Computed values

RbLi₂AcBi₂ in #164 | GGA-PBEsol | elastic constant C13 13.33 GPa | elastic constant C33 29.17 GPa | elastic constant C44 14.61 GPa | Poisson's ratio (Hill average) 0.192 | longitudinal speed of sound in a polycrystal 2.715 km/s | transverse speed of sound in a polycrystal 1.676 km/s
Mo₂S₂SeTe in #160 | rVV10 | elastic constant C13 17.99 GPa | elastic constant C33 54.66 GPa | elastic constant C44 14.05 GPa | Poisson's ratio (Hill average) 0.252
Mn₆CN₂ in #162 | GGA-PBEsol | elastic constant C13 187.3 GPa | elastic constant C33 401.7 GPa | elastic constant C44 132.6 GPa | largest spin moment on one atom 1.689 μB | Poisson's ratio (Hill average) 0.308 | longitudinal speed of sound in a polycrystal 7.349 km/s
LaCr2P2 in I4/mmm | GGA-PBEsol | elastic constant C13 104.5 GPa | elastic constant C33 139.7 GPa | elastic constant C44 62.02 GPa | largest spin moment on one atom 0.743 μB | Poisson's ratio (Hill average) 0.331 | longitudinal speed of sound in a polycrystal 5.477 km/s
Sc₂ZrPd in #123 | GGA-PBEsol | elastic constant C13 69.97 GPa | elastic constant C33 114.6 GPa | elastic constant C44 53.89 GPa | Poisson's ratio (Hill average) 0.299 | longitudinal speed of sound in a polycrystal 4.992 km/s | transverse speed of sound in a polycrystal 2.675 km/s
NiAlS₂ in #122 | GGA-PBEsol | elastic constant C13 85.24 GPa | elastic constant C33 133.0 GPa | elastic constant C44 36.49 GPa | largest spin moment on one atom 0.754 μB | Poisson's ratio (Hill average) 0.377
FeIr₃Ga₂ in #123 | GGA-PBEsol | elastic constant C13 220.6 GPa | elastic constant C33 320.7 GPa | elastic constant C44 112.0 GPa | largest spin moment on one atom 3.064 μB | Poisson's ratio (Hill average) 0.352 | longitudinal speed of sound in a polycrystal 4.775 km/s
MnFeSi in #189 | GGA-PBEsol | elastic constant C13 170.6 GPa | elastic constant C33 194.4 GPa | elastic constant C44 135.2 GPa | largest spin moment on one atom 2.623 μB | Poisson's ratio (Hill average) 0.314 | longitudinal speed of sound in a polycrystal 6.735 km/s
RhCo₃Ni₂ in #156 | r²SCAN | elastic constant C13 128.8 GPa | elastic constant C33 394.7 GPa | elastic constant C44 83.96 GPa | largest spin moment on one atom 2.007 μB | Poisson's ratio (Hill average) 0.313 | longitudinal speed of sound in a polycrystal 6.063 km/s
La2ScAg in P4mm | GGA-PBEsol | elastic constant C13 28.15 GPa | elastic constant C33 45.02 GPa | elastic constant C44 31.03 GPa | Poisson's ratio (Hill average) 0.246 | longitudinal speed of sound in a polycrystal 3.157 km/s | transverse speed of sound in a polycrystal 1.832 km/s
Ga5P4As in I-4m2 | GGA-PBEsol | elastic constant C13 57.54 GPa | elastic constant C33 129.4 GPa | elastic constant C44 64.92 GPa | Poisson's ratio (Hill average) 0.240 | Vickers hardness (empirical estimate) 7.710 GPa | longitudinal speed of sound in a polycrystal 5.812 km/s
SrAgCu in #187 | GGA-PBEsol | elastic constant C13 33.24 GPa | elastic constant C33 50.09 GPa | elastic constant C44 24.65 GPa | Poisson's ratio (Hill average) 0.312 | longitudinal speed of sound in a polycrystal 3.528 km/s | transverse speed of sound in a polycrystal 1.843 km/s
CoCu₃Al₅ in #119 | GGA-PBEsol | elastic constant C13 84.20 GPa | elastic constant C33 165.0 GPa | elastic constant C44 33.42 GPa | largest spin moment on one atom 0.842 μB | Poisson's ratio (Hill average) 0.348 | longitudinal speed of sound in a polycrystal 5.803 km/s
Co₂PtNi₂ in #166 | GGA-PBEsol | elastic constant C13 131.2 GPa | elastic constant C33 418.2 GPa | elastic constant C44 97.90 GPa | largest spin moment on one atom 1.796 μB | Poisson's ratio (Hill average) 0.290 | longitudinal speed of sound in a polycrystal 5.665 km/s
Ti₂FePt in #123 | GGA-PBEsol | elastic constant C13 160.3 GPa | elastic constant C33 316.4 GPa | elastic constant C44 34.69 GPa | Poisson's ratio (Hill average) 0.376 | longitudinal speed of sound in a polycrystal 5.224 km/s | transverse speed of sound in a polycrystal 2.326 km/s
WMo₂Co₂ in #107 | GGA-PBEsol | elastic constant C13 154.2 GPa | elastic constant C33 476.9 GPa | elastic constant C44 110.6 GPa | largest spin moment on one atom 0.875 μB | Poisson's ratio (Hill average) 0.307 | longitudinal speed of sound in a polycrystal 5.554 km/s
Fe2NiGa in P4/mmm | GGA-PBEsol | elastic constant C13 147.3 GPa | elastic constant C33 286.3 GPa | elastic constant C44 104.1 GPa | largest spin moment on one atom 2.350 μB | Poisson's ratio (Hill average) 0.368
CaTaNO₂ in #140 | GGA-PBEsol | elastic constant C13 104.4 GPa | elastic constant C33 522.8 GPa | elastic constant C44 116.8 GPa | Poisson's ratio (Hill average) 0.235 | longitudinal speed of sound in a polycrystal 7.017 km/s | transverse speed of sound in a polycrystal 4.128 km/s
LaIrCoO₆ in #149 | GGA-PBEsol | elastic constant C13 112.2 GPa | elastic constant C33 170.9 GPa | elastic constant C44 54.79 GPa | largest spin moment on one atom 0.819 μB | Poisson's ratio (Hill average) 0.356 | longitudinal speed of sound in a polycrystal 5.495 km/s
SrLa2 in P-3m1 | vdW-DF-C09 | elastic constant C13 7.46 GPa | elastic constant C33 49.85 GPa | elastic constant C44 7.29 GPa | Poisson's ratio (Hill average) 0.304 | longitudinal speed of sound in a polycrystal 2.669 km/s | transverse speed of sound in a polycrystal 1.416 km/s
FrSnAs in #186 | GGA-PBEsol | elastic constant C13 15.42 GPa | elastic constant C33 45.64 GPa | elastic constant C44 17.32 GPa | Poisson's ratio (Hill average) 0.252 | longitudinal speed of sound in a polycrystal 2.721 km/s | transverse speed of sound in a polycrystal 1.567 km/s
Cr₂RhN in #160 | GGA-PBEsol | elastic constant C13 217.0 GPa | elastic constant C33 552.1 GPa | elastic constant C44 132.8 GPa | Poisson's ratio (Hill average) 0.290 | longitudinal speed of sound in a polycrystal 7.517 km/s | transverse speed of sound in a polycrystal 4.089 km/s
Pt4PdNi5 in P4/mmm | GGA-PBEsol | elastic constant C13 195.3 GPa | elastic constant C33 300.0 GPa | elastic constant C44 133.8 GPa | largest spin moment on one atom 0.748 μB | Poisson's ratio (Hill average) 0.317 | longitudinal speed of sound in a polycrystal 4.962 km/s
HfFe₄Ge₂ in #136 | GGA-PBEsol | elastic constant C13 163.5 GPa | elastic constant C33 288.2 GPa | elastic constant C44 121.1 GPa | largest spin moment on one atom 0.984 μB | Poisson's ratio (Hill average) 0.312 | longitudinal speed of sound in a polycrystal 5.634 km/s